Calculated properties

compound; system; functional; remark; calculated thin-slab energy gap at the reaction saddle point, taking surface states into account [eV]
α-cristobalite SiO2(101) slab terminated by 4.9 single Si–OH groups per nm² of surface; "etch step (*O)SiF3 + MeOH(g) → *OH + SiF3(OCH3)(g) (MeOH breaking the last Si-O back bond; once the site has reacted with 2 HF), computational cell spanning 1.63 nm² in the surface plane"; HSE06-D3(BJ)//r²SCAN+rVV10; the saddle covers only a later part of the step; 7.43